{"formula": "BaAl2Ga2", "sg": "No. 139", "xc": "DFT-HSE06", "calculated band gap Eg [eV]": 0.0}